Simulation summary

Calculations on substitutionally Sb-doped MgZnO2 (Pmc21), Sb_Mg on 3.12% of the Mg sites, 6.6×10²⁰ cm⁻³ (ordered alloy, neutral dopants in a periodic supercell, undoped r2SCAN lattice parameters) with r2SCAN (remark: not checked against measurements) yield a difference in Fermi level depth in the conduction band (with SOC minus without, undoped host, rigid bands, equal electron count) of 0.000 eV.